Simulation summary

| compound | system | theory | remark | result |
|---|---|---|---|---|
| amorphous SiO2 terminated with free OH groups at 1.4 per nm² | etch step (*O)SiF3 + HF(g) + HF(g) → *OH + HF(g) + SiF4(g) (HF breaking the last Si-O back bond, with a second HF as the proton's relay; once the site has reacted with 2 HF), Si site, reactant r(Si-F) = 1.56, 1.57, 1.58 Å and r(Si-O) = 1.59 Å, rupture of the 1.59 Å bond, A_cell = 1.45 nm² | transition-state theory on HSE06-D3(BJ)//r2SCAN+rVV10 with a ωB97M-V cluster correction | r2SCAN+rVV10 missed its lab check on barriers; a higher saddle may lie on the way; one patch of a glass that a learned potential made; one site of one small amorphous model; the products lie above the transition state; the surface is metastable, as it has a lower form | decadic logarithm of the barrier-crossing rate constant in s⁻¹ from the adsorbed state at 25 °C -6.5; decadic logarithm of the barrier-crossing rate constant in s⁻¹ from the adsorbed state at 250 °C 1.2; decadic logarithm of the barrier-crossing rate constant in s⁻¹ from the adsorbed state at 600 °C 5.3 |
| Ge(100)-(2×1), with one Cl on each dimer atom | etch step (*Ge)GeCl3 + Br(g) → *Ge• + GeBrCl3(g) (Br• breaking the last Ge-Ge back bond; once the site has reacted with 2 Cl2), 1.28 nm² cell | transition-state theory on HSE06-D3(BJ)//r2SCAN+rVV10 | this method missed its lab check on barriers; includes the strain of a crowded layer; semilocal DFT tends to lower or remove radicals' barriers | common logarithm of the elementary-step rate constant in s⁻¹ at 25 °C, referenced to the adsorbed state 3.0; common logarithm of the elementary-step rate constant in s⁻¹ at 250 °C, referenced to the adsorbed state 7.1; common logarithm of the elementary-step rate constant in s⁻¹ at 600 °C, referenced to the adsorbed state 9.2 |
| hydrogen-terminated silicon (110) with one Si-H bond per top-layer atom | etch step (*Si)Si(OH)3 + H2O(g) + H2O(g) → *SiH + H2O(g) + Si(OH)4(g) (H2O breaking the last Si-Si back bond, with a second H2O as the proton's relay; once the site has reacted with 2 H2O), lateral cell size: 1.25 nm² | transition-state theory on HSE06-D3(BJ)//r2SCAN+rVV10 with a CCSD(T) cluster correction | r2SCAN+rVV10 missed its lab check on barriers; a lower path may exist; in some methods the barrier is that of a needless saddle; the relay never takes the proton; this method's largest rise lies between other states | decadic logarithm of the barrier-crossing rate constant in s⁻¹ from the adsorbed state at 25 °C -10.8; decadic logarithm of the barrier-crossing rate constant in s⁻¹ from the adsorbed state at 250 °C -1.0; decadic logarithm of the barrier-crossing rate constant in s⁻¹ from the adsorbed state at 600 °C 4.2 |
| amorphous Si3N4 with 4.3 NH2 and 4.3 NH per nm² | reaction N-H* + SiH3(NiPr2) → N-SiH3* + HNiPr2 (first ligand exchange), computational cell spanning 1.16 nm^2 | transition-state theory on r2SCAN+rVV10 | this method missed its lab check on barriers; its edge-sharing tetrahedra may be unusually reactive; one patch of a glass that a learned potential made | decadic logarithm of the unimolecular rate constant (s⁻¹) for reaction of the adsorbed complex at 100 °C -2.3; decadic logarithm of the unimolecular rate constant (s⁻¹) for reaction of the adsorbed complex at 200 °C 0.9; decadic logarithm of the unimolecular rate constant (s⁻¹) for reaction of the adsorbed complex at 300 °C 2.9; decadic logarithm of the unimolecular rate constant (s⁻¹) for reaction of the adsorbed complex at 400 °C 4.3 |